Relaxed structures from a DFT study of randomly placed Ru atoms on Mo sites in Mo (Im-3m); 3.0 per 100 lattice sites

They can include metastable forms, forms that only their symmetry keeps from distorting, and reference structures, such as a clean host or a free molecule. Many lattices were held, and may come from another functional. Learned potentials proposed many of the starting structures, and made any amorphous part.

A periodic cell (194 Mo and 6 Ru atoms), relaxed in PBEsol with the lattice free:
200
Lattice="-3.1317 -6.2416 -12.4776 3.1292 -12.4666 6.2311 -14.0357 -1.5529 4.6613" pbc="T T T"
Mo -4.705 -7.797 -10.918
Mo -6.264 -9.357 -9.366
Mo -3.129 -9.357 -9.363
Mo -6.251 -6.241 -9.364
Mo -3.127 -6.241 -9.361
Mo -10.924 -7.782 -7.851
Mo -1.563 -14.034 -7.805
Mo -7.804 -10.917 -7.773
Mo -4.691 -10.913 -7.8
Mo -1.568 -10.915 -7.812
Mo -14.057 -7.774 -7.805
Mo -7.816 -7.798 -7.808
Mo -4.687 -7.794 -7.807
Mo -1.566 -7.799 -7.801
Mo -4.69 -4.679 -7.801
Mo -6.246 -15.591 -6.252
Mo -12.485 -12.465 -6.264
Mo -9.37 -12.485 -6.259
Mo -6.237 -12.483 -6.26
Mo -15.601 -9.358 -6.264
Mo -12.479 -9.34 -6.28
Mo -9.381 -9.342 -6.268
Mo -6.239 -9.347 -6.258
Mo -12.482 -6.207 -6.254
Mo -3.126 -15.591 -6.247
Mo -3.127 -12.472 -6.248
Mo -3.126 -9.356 -6.243
Mo -9.366 -6.233 -6.242
Mo -6.249 -6.24 -6.244
Mo -3.125 -6.236 -6.241
Mo -7.803 -17.168 -4.706
Mo -4.688 -17.151 -4.691
Mo -1.561 -17.148 -4.689
Mo -14.042 -14.027 -4.7
Mo -10.921 -14.028 -4.698
Mo -7.805 -14.009 -4.694
Mo -4.687 -14.028 -4.688
Mo -1.551 -14.03 -4.687
Mo -14.033 -10.911 -4.698
Mo -10.892 -10.914 -4.694
Ru -7.813 -10.915 -4.691
Mo -4.719 -10.914 -4.675
Mo -1.572 -10.913 -4.686
Mo -14.042 -7.793 -4.7
Mo -10.925 -7.797 -4.708
Mo -7.809 -7.827 -4.691
Mo -4.689 -7.798 -4.686
Mo -1.567 -7.799 -4.686
Mo -7.808 -4.676 -4.687
Mo -4.685 -4.676 -4.685
Mo -1.559 -4.678 -4.678
Mo -9.371 -18.739 -3.123
Mo -6.227 -18.7 -3.118
Mo -12.473 -15.591 -3.138
Mo -9.357 -15.602 -3.103
Mo -6.245 -15.587 -3.131
Mo -3.124 -15.587 -3.131
Mo 0 -15.587 -3.128
Mo -12.483 -12.467 -3.145
Mo -9.37 -12.487 -3.119
Mo -6.228 -12.476 -3.124
Mo -3.124 -12.47 -3.128
Mo 0 -12.471 -3.127
Mo -12.478 -9.352 -3.148
Mo -3.123 -9.354 -3.124
Mo -9.369 -9.344 -3.124
Mo -6.229 -9.343 -3.118
Mo -15.606 -6.237 -3.134
Mo -12.478 -6.232 -3.126
Mo -9.356 -6.241 -3.124
Mo -6.242 -6.236 -3.126
Mo -3.122 -6.236 -3.123
Mo -6.245 -3.117 -3.122
Mo -3.123 -3.118 -3.121
Mo -10.929 -17.151 -1.587
Mo -7.786 -17.162 -1.593
Mo -14.037 -17.145 -1.584
Mo -4.677 -17.142 -1.569
Mo -14.038 -14.026 -1.581
Mo -10.931 -14.019 -1.587
Mo -7.792 -14.018 -1.593
Mo -4.677 -14.031 -1.561
Mo -1.554 -14.033 -1.573
Mo -14.037 -10.909 -1.579
Mo -10.915 -10.908 -1.579
Mo -7.799 -10.909 -1.602
Mo -1.565 -10.912 -1.564
Mo -14.038 -7.79 -1.578
Mo -10.925 -7.786 -1.573
Mo -7.808 -7.787 -1.577
Mo -4.679 -7.791 -1.561
Mo -1.553 -7.786 -1.569
Mo -14.038 -4.672 -1.577
Mo -10.924 -4.676 -1.581
Mo -7.803 -4.672 -1.565
Mo -4.669 -4.679 -1.567
Mo -1.525 -4.675 -1.563
Mo -1.547 -1.562 -1.561
Mo -4.687 -10.913 -1.538
Mo -12.475 -18.697 -0.021
Mo -12.441 -15.585 -0.025
Ru -9.35 -15.581 -0.024
Mo -6.271 -15.585 -0.014
Mo -3.13 -15.585 -0.011
Mo 0.004 -15.586 -0.009
Mo -12.472 -12.468 -0.022
Mo -9.354 -12.499 -0.016
Mo -6.254 -12.484 -0.026
Mo -3.109 -12.478 -0.019
Mo 0.005 -12.471 -0.008
Mo -9.352 -9.366 -0.019
Mo 0.002 -9.352 -0.005
Mo -12.476 -9.349 -0.019
Mo -6.249 -9.341 -0.021
Mo -3.109 -9.34 -0.021
Mo -12.479 -6.236 0.008
Mo -9.359 -6.233 -0.006
Mo -6.237 -6.237 -0.012
Mo -3.121 -6.232 -0.006
Mo -0.009 -6.244 0.005
Mo -9.363 -3.121 0.022
Mo -6.229 -3.136 -0.017
Mo -3.123 -3.115 -0.005
Mo -0.009 -3.107 0.006
Mo -10.923 -17.153 1.547
Mo -7.786 -17.154 1.548
Mo -10.925 -14.014 1.549
Mo -1.56 -14.024 1.548
Mo 1.562 -14.022 1.548
Mo -14.034 -10.908 1.538
Mo -10.905 -10.907 1.54
Mo -7.765 -10.903 1.533
Ru -4.68 -10.911 1.545
Mo -1.589 -10.91 1.548
Mo -14.047 -7.798 1.531
Mo -10.906 -7.798 1.533
Mo -7.796 -7.776 1.546
Mo -14.045 -4.661 1.53
Mo -10.918 -4.67 1.501
Mo -7.792 -4.635 1.539
Ru -7.767 -1.514 1.52
Mo -7.78 -14.01 1.556
Mo -4.677 -13.996 1.558
Mo 1.554 -10.91 1.555
Mo -4.68 -7.822 1.551
Mo -1.564 -7.798 1.555
Mo -4.685 -4.682 1.564
Mo -1.56 -4.675 1.552
Mo -4.715 -1.558 1.555
Mo -12.468 -15.579 3.09
Mo -9.348 -15.58 3.065
Mo -6.232 -15.583 3.114
Mo -9.35 -12.464 3.098
Mo -6.238 -12.472 3.119
Mo -3.104 -12.478 3.12
Mo 0.008 -12.469 3.112
Mo -12.477 -12.448 3.101
Mo 0.003 -9.351 3.113
Mo -12.473 -9.313 3.098
Mo -9.355 -9.335 3.103
Mo -6.245 -9.337 3.12
Mo -3.107 -9.339 3.119
Ru -12.463 -6.218 3.103
Mo -9.386 -6.197 3.106
Mo -6.251 -6.227 3.108
Mo -3.121 -6.23 3.109
Mo 0.004 -6.23 3.11
Mo -12.441 -3.148 3.101
Mo -6.273 -3.127 3.119
Ru -9.4 -3.167 3.156
Mo -4.675 -10.91 4.635
Mo -10.907 -14.024 4.657
Mo -7.793 -14.028 4.671
Mo -4.675 -14.023 4.695
Mo -1.552 -14.028 4.676
Mo -10.911 -10.907 4.656
Mo -7.795 -10.904 4.652
Mo -1.55 -10.902 4.659
Mo 1.571 -10.91 4.671
Mo -10.906 -7.797 4.67
Mo -7.804 -7.79 4.661
Mo -4.679 -7.79 4.665
Mo -1.549 -7.788 4.671
Mo -10.915 -4.673 4.691
Mo -7.769 -4.683 4.681
Mo -14.033 -1.556 4.661
Mo -9.343 -15.582 6.209
Mo -9.356 -12.46 6.213
Mo -6.252 -12.453 6.211
Mo -3.102 -12.454 6.213
Mo 0.007 -12.468 6.226
Mo -9.343 -9.35 6.225
Mo -12.47 -9.347 6.214
Mo -6.229 -9.348 6.235
Mo -12.479 -6.235 6.195
Mo -10.892 -14.023 7.776
Mo -7.751 -14.013 7.771
Mo -10.91 -10.904 7.776
Mo -7.785 -10.909 7.78
Mo -9.345 -12.483 9.331

A periodic cell (194 Mo and 6 Ru atoms), relaxed in PBEsol with the lattice free:
200
Lattice="0.0079 -6.2273 -12.4696 -12.4703 -6.2297 3.1265 -6.2469 12.4859 -6.2466" pbc="T T T"
Mo -6.24 6.257 -18.685
Mo -7.806 4.69 -17.163
Mo -15.596 0.026 -15.586
Mo -12.479 0.029 -15.583
Mo -6.24 0.042 -15.598
Mo -12.474 3.146 -15.592
Mo -9.349 3.139 -15.59
Mo -6.235 3.164 -15.595
Ru -6.237 6.254 -15.595
Mo -17.14 -1.542 -14.035
Mo -14.027 -1.539 -14.032
Mo -10.895 -1.535 -14.028
Mo -7.763 -1.544 -14.03
Ru -4.685 -1.548 -14.037
Mo -4.679 1.545 -14.034
Mo -17.142 1.595 -14.04
Mo -14.03 1.58 -14.031
Mo -10.909 1.58 -14.03
Mo -7.792 1.574 -14.022
Mo -10.916 4.699 -14.037
Mo -7.808 4.684 -14.025
Mo -4.67 4.675 -14.029
Mo -9.347 -6.212 -12.469
Mo -3.109 -6.225 -12.466
Mo -15.592 -3.094 -12.468
Mo -12.47 -3.099 -12.468
Mo -9.353 -3.098 -12.451
Mo -6.25 -3.114 -12.459
Mo -3.113 -3.108 -12.467
Mo -15.621 0.023 -12.472
Mo -12.487 0.024 -12.473
Mo -9.354 0.014 -12.469
Mo -6.242 0.028 -12.466
Mo -3.107 0.025 -12.463
Mo -15.597 3.14 -12.475
Mo -12.475 3.138 -12.472
Mo -9.358 3.13 -12.454
Mo -6.233 3.135 -12.476
Mo -9.352 6.255 -12.478
Mo -6.236 6.252 -12.506
Mo -6.243 9.368 -12.483
Mo -4.667 -1.555 -10.951
Mo -14.057 -7.776 -10.906
Mo -10.919 -7.777 -10.905
Mo -7.791 -7.782 -10.905
Mo -4.669 -7.784 -10.907
Mo -14.031 -4.66 -10.921
Mo -10.919 -4.667 -10.919
Mo -7.785 -4.672 -10.917
Mo -4.672 -4.664 -10.914
Mo -1.559 -4.662 -10.918
Mo -14.028 -1.539 -10.91
Mo -10.922 -1.534 -10.923
Mo -7.775 -1.526 -10.921
Mo -1.556 -1.55 -10.919
Mo -17.139 1.593 -10.902
Mo -14.029 1.579 -10.902
Mo -10.906 1.579 -10.906
Mo -7.801 1.579 -10.878
Mo -4.686 1.568 -10.914
Mo -14.036 4.699 -10.918
Mo -10.919 4.7 -10.922
Mo -7.798 4.692 -10.912
Mo -4.68 4.69 -10.926
Mo -7.8 7.809 -10.92
Mo -9.343 -9.326 -9.35
Mo -9.346 -6.189 -9.353
Mo -6.222 -6.219 -9.351
Mo -3.08 -6.227 -9.352
Mo -12.44 -3.099 -9.35
Ru -9.348 -3.1 -9.354
Mo -6.265 -3.101 -9.353
Mo -3.125 -3.109 -9.354
Mo -15.593 0.021 -9.353
Mo -12.474 0.014 -9.352
Mo -9.376 -0.033 -9.367
Mo -6.23 -0.002 -9.367
Mo -3.123 0.011 -9.356
Mo -3.122 3.129 -9.357
Mo -6.226 3.151 -9.366
Mo -9.358 6.243 -9.352
Mo -12.48 6.259 -9.36
Mo -6.236 6.252 -9.371
Mo -6.242 9.369 -9.36
Mo -12.468 -9.338 -9.343
Mo -12.466 -6.214 -9.35
Mo -15.574 -3.102 -9.345
Mo -15.59 3.142 -9.348
Mo -12.47 3.135 -9.35
Mo -9.365 3.131 -9.321
Mo -10.907 -7.779 -7.789
Mo -7.79 -7.782 -7.787
Mo -14.027 -4.654 -7.791
Mo -10.92 -4.669 -7.783
Mo -7.782 -4.664 -7.782
Mo -4.673 -4.669 -7.795
Mo -1.561 -4.663 -7.785
Mo -1.554 -1.551 -7.799
Mo -14.029 -1.536 -7.79
Mo -10.915 -1.529 -7.786
Mo -7.785 -1.499 -7.786
Mo -4.68 -1.546 -7.809
Ru -7.766 1.537 -7.837
Mo -17.149 1.579 -7.79
Mo -14.018 1.578 -7.763
Mo -10.881 1.564 -7.801
Mo -4.715 1.57 -7.799
Mo -17.161 4.703 -7.803
Mo -14.036 4.692 -7.795
Mo -10.923 4.705 -7.822
Mo -7.792 4.655 -7.806
Mo -4.684 4.689 -7.789
Mo -10.917 7.812 -7.8
Mo -7.79 7.796 -7.801
Mo -9.351 -3.09 -6.266
Mo -12.469 -9.37 -6.227
Mo -12.475 -6.232 -6.226
Mo -9.35 -6.218 -6.235
Mo -6.225 -6.231 -6.226
Mo -12.469 -3.101 -6.237
Mo -6.237 -3.105 -6.239
Mo -3.119 -3.105 -6.232
Mo -15.601 0.007 -6.244
Mo -12.461 0.015 -6.24
Mo -9.365 0.048 -6.228
Mo -6.225 0.006 -6.212
Mo -3.123 0.01 -6.237
Mo -15.593 3.145 -6.244
Mo -12.426 3.146 -6.248
Mo -6.273 3.137 -6.23
Mo -3.137 3.128 -6.239
Ru -9.391 3.171 -6.192
Mo -12.473 6.247 -6.238
Mo -9.359 6.217 -6.236
Mo -6.243 6.241 -6.241
Mo -15.597 6.256 -6.238
Mo -9.364 9.353 -6.245
Mo -6.242 9.365 -6.24
Mo -10.907 -7.783 -4.671
Mo -14.042 -4.651 -4.673
Mo -10.911 -4.663 -4.674
Mo -7.791 -4.666 -4.676
Mo -4.67 -4.671 -4.674
Mo -4.673 -1.557 -4.676
Mo -1.557 -1.556 -4.679
Mo -14.031 -1.512 -4.676
Mo -10.919 -1.549 -4.675
Mo -7.797 -1.543 -4.683
Mo -17.123 1.576 -4.673
Ru -14.032 1.579 -4.675
Mo -10.961 1.552 -4.668
Mo -7.805 1.557 -4.719
Mo -4.689 1.569 -4.682
Mo -1.558 1.561 -4.685
Mo -17.151 4.692 -4.679
Mo -14.033 4.663 -4.679
Mo -10.932 4.697 -4.668
Mo -7.777 4.699 -4.666
Mo -14.04 7.8 -4.682
Mo -10.92 7.808 -4.68
Mo -7.805 7.809 -4.684
Mo -4.681 7.802 -4.684
Mo -4.683 4.685 -4.646
Mo -12.472 -6.224 -3.108
Mo -9.35 -6.227 -3.111
Mo -12.477 -3.102 -3.116
Mo -9.355 -3.105 -3.129
Mo -6.235 -3.11 -3.117
Mo -3.116 -3.115 -3.113
Mo -15.604 0.003 -3.107
Mo -12.469 0.002 -3.104
Mo -9.355 0.018 -3.125
Mo -6.234 0.008 -3.114
Mo -3.12 0.009 -3.118
Mo -15.602 3.14 -3.111
Mo -12.463 3.143 -3.113
Mo -9.358 3.131 -3.14
Mo -6.254 3.119 -3.139
Mo -3.115 3.117 -3.134
Mo -9.361 6.243 -3.124
Mo -10.913 -4.667 -1.554
Mo -7.792 -4.669 -1.552
Mo -10.909 -1.551 -1.553
Mo -1.556 -1.559 -1.556
Mo -14.034 -1.542 -1.556
Mo -7.797 -1.549 -1.558
Mo -4.678 -1.543 -1.557
Mo -14.029 1.579 -1.592
Mo -10.917 1.571 -1.563
Mo -7.798 1.571 -1.573
Mo -4.683 1.596 -1.562
Mo -1.565 1.564 -1.56
Mo -12.471 -6.225 0.02
Mo -12.478 -3.105 0.004
Mo -9.355 -3.107 0.002
Mo -6.233 -3.114 0.003
Mo -15.586 0.023 -0.008
Mo -12.48 0.006 -0.004
Mo -6.234 0.003 -0.004
Mo -10.912 -4.672 1.568

A periodic cell (194 Mo and 6 Ru atoms), relaxed in PBEsol with the lattice free:
200
Lattice="0.0006 12.4615 6.2316 -0.002 6.231 -12.4635 -15.6142 0.0005 -0.0022" pbc="T T T"
Mo -14.055 7.788 -10.907
Mo -10.931 7.786 -10.906
Mo -7.805 7.785 -10.905
Mo -4.685 7.786 -10.905
Mo -1.566 7.798 -10.906
Mo -12.496 6.235 -9.352
Mo -6.24 6.22 -9.354
Mo -6.246 9.345 -9.351
Mo -3.123 9.336 -9.36
Mo -9.371 6.224 -9.345
Mo -3.124 6.197 -9.349
Mo -0.008 6.227 -9.348
Mo -12.495 9.348 -9.349
Mo -9.368 9.346 -9.35
Mo -0.003 9.347 -9.349
Mo -15.606 12.457 -9.343
Mo -6.247 12.464 -9.341
Mo -3.135 12.453 -9.339
Mo -14.059 4.669 -7.79
Mo -10.942 4.68 -7.802
Mo -7.795 4.675 -7.8
Mo -4.694 4.678 -7.781
Mo -1.558 4.678 -7.779
Mo -14.055 7.785 -7.789
Mo -10.928 7.787 -7.786
Mo -7.806 7.783 -7.788
Mo -4.686 7.784 -7.788
Mo -1.567 7.786 -7.786
Mo -14.052 10.902 -7.785
Mo -10.928 10.907 -7.786
Mo -7.805 10.905 -7.788
Mo -4.687 10.902 -7.785
Mo -1.565 10.91 -7.79
Mo -14.063 14.018 -7.788
Mo -10.928 14.024 -7.793
Mo -7.801 14.017 -7.784
Mo -4.681 14.02 -7.794
Mo -1.566 14.02 -7.82
Mo -12.461 3.115 -6.232
Ru -9.379 3.123 -6.224
Mo -3.132 3.119 -6.227
Mo 0 3.114 -6.231
Mo -15.61 6.239 -6.234
Mo -12.489 6.228 -6.232
Mo -9.372 6.197 -6.232
Mo -6.258 6.235 -6.233
Mo -3.125 6.226 -6.234
Mo -12.492 9.348 -6.234
Mo -9.372 9.332 -6.238
Mo -6.244 9.35 -6.231
Mo -3.121 9.344 -6.239
Mo -0.003 9.349 -6.232
Mo -15.613 12.462 -6.239
Mo -12.492 12.464 -6.235
Mo -9.365 12.461 -6.231
Mo -6.248 12.46 -6.208
Mo -3.126 12.466 -6.228
Mo -12.492 15.577 -6.236
Mo -9.373 15.581 -6.227
Mo -6.243 15.573 -6.23
Mo -3.121 15.581 -6.208
Mo -0.005 15.578 -6.233
Mo -14.058 4.667 -4.677
Mo -10.943 4.674 -4.664
Mo -7.796 4.678 -4.667
Mo -4.696 4.679 -4.689
Mo -1.557 4.678 -4.686
Mo -14.055 7.785 -4.675
Mo -10.929 7.787 -4.674
Mo -7.804 7.785 -4.676
Mo -4.685 7.783 -4.675
Mo -1.567 7.785 -4.662
Mo -14.054 10.907 -4.671
Mo -10.928 10.907 -4.661
Mo -7.816 10.896 -4.681
Mo -4.673 10.894 -4.685
Mo -1.563 10.907 -4.672
Mo -14.054 14.022 -4.672
Mo -10.929 14.019 -4.671
Mo -7.816 14.03 -4.68
Mo -4.686 14.02 -4.699
Mo -1.555 14.011 -4.693
Mo -14.056 17.134 -4.675
Mo -10.928 17.133 -4.686
Mo -7.806 17.132 -4.674
Mo -4.696 17.142 -4.683
Mo -1.556 17.144 -4.684
Mo -9.361 3.117 -3.15
Mo -12.5 3.116 -3.119
Mo -6.219 3.118 -3.121
Ru -3.122 3.121 -3.124
Mo -0.032 3.116 -3.116
Mo -12.494 6.236 -3.112
Mo -9.37 6.231 -3.119
Mo -6.239 6.245 -3.11
Mo -3.123 6.204 -3.117
Mo -0.005 6.229 -3.113
Mo -12.492 9.347 -3.114
Mo -3.126 9.349 -3.116
Mo -0.001 9.347 -3.113
Mo -9.363 9.351 -3.115
Mo -6.245 9.379 -3.115
Mo -12.486 12.457 -3.118
Mo -9.339 12.464 -3.113
Ru -6.241 12.457 -3.119
Mo -3.156 12.492 -3.115
Mo -0.015 12.463 -3.113
Mo -6.219 15.541 -3.115
Mo -12.498 15.576 -3.114
Mo -9.357 15.573 -3.082
Ru -3.127 15.572 -3.106
Mo -0.032 15.575 -3.115
Mo -4.694 1.547 -1.551
Mo -14.059 1.562 -1.558
Mo -10.929 1.554 -1.564
Mo -7.802 1.561 -1.559
Mo -14.05 4.666 -1.566
Mo -10.929 4.672 -1.559
Mo -7.806 4.671 -1.562
Mo -4.697 4.677 -1.555
Mo -14.06 7.784 -1.562
Mo -10.927 7.792 -1.557
Mo -7.802 7.785 -1.565
Mo -4.681 7.789 -1.56
Mo -14.048 10.913 -1.559
Mo -4.679 10.904 -1.553
Mo -1.565 10.905 -1.556
Mo -14.06 14.027 -1.562
Mo -10.94 14.003 -1.566
Mo -7.8 14.022 -1.562
Mo -1.554 1.547 -1.549
Mo -1.55 4.687 -1.543
Mo -1.565 7.789 -1.528
Mo -10.927 10.908 -1.525
Mo -7.82 10.897 -1.543
Mo -4.684 14.022 -1.53
Mo -1.557 14.01 -1.548
Mo -12.491 3.115 -0.003
Mo -9.368 3.115 -0.014
Mo -6.241 3.116 -0.006
Mo -3.124 3.114 -0.031
Mo -0.004 3.115 -0.003
Mo -15.603 6.228 -0.007
Mo -12.492 6.235 0
Mo -9.368 6.234 -0.001
Mo -6.248 6.239 0.005
Mo -3.135 6.219 -0.015
Mo -12.502 9.339 -0.01
Mo -9.361 9.348 -0.007
Mo -15.605 9.357 -0.01
Mo -6.245 9.353 -0.003
Mo -3.132 9.355 -0.007
Mo -15.609 12.454 -0.001
Mo -12.497 12.474 -0.01
Mo -9.352 12.515 -0.016
Mo -6.255 12.456 -0.031
Mo -3.127 12.468 -0.002
Mo -6.275 15.573 -0.003
Mo -4.695 14.012 1.546
Mo -1.556 13.999 1.544
Mo -14.057 4.676 1.554
Mo -10.929 4.684 1.558
Mo -7.804 4.672 1.556
Mo -4.68 4.675 1.555
Mo -1.562 4.704 1.558
Mo -14.081 7.792 1.554
Mo -10.936 7.822 1.554
Mo -7.798 7.793 1.553
Mo -4.652 7.789 1.553
Ru -1.566 7.787 1.555
Mo -14.028 10.906 1.554
Ru -10.924 10.909 1.55
Mo -7.834 10.91 1.554
Mo -4.69 10.907 1.553
Mo -1.556 10.875 1.555
Mo -14.053 14.018 1.553
Mo -10.942 13.973 1.566
Mo -7.797 14.009 1.564
Mo -12.488 6.235 3.111
Mo -9.369 6.233 3.114
Mo -12.501 9.339 3.119
Mo -9.356 9.338 3.123
Mo -6.245 9.348 3.113
Mo -15.604 9.358 3.121
Mo -3.132 9.368 3.135
Mo -12.504 12.466 3.125
Mo -9.357 12.475 3.117
Mo -6.238 12.46 3.105
Mo -3.122 12.494 3.112
Mo -0.005 12.462 3.115
Mo -10.926 10.905 4.64
Mo -14.046 10.91 4.672
Mo -7.807 10.905 4.669
Mo -4.688 10.909 4.675
Mo -1.565 10.9 4.669
Mo -15.607 12.459 6.226
Mo -12.49 12.459 6.226
Mo -9.369 12.46 6.227
Mo -6.252 12.459 6.226
Mo -3.122 12.46 6.228
